At the r2SCAN level, a neutral germanium monovacancy (VGe) in Ge1 Si1 Ti2 (Pmmm) (32-atom host supercell) shows an average DOS within approximately ±0.4 eV of the Fermi level of 0.654 states/eV per atom.

At the r2SCAN+D3(BJ)-ATM level, an oxygen atom occupying a nitrogen lattice site (ON) (site 2 of 4) in Mo1 N2 W1 (P3m1) (1 of 16 replaced) shows an average DOS within approximately ±0.4 eV of the Fermi level of 0.391 states/eV per atom.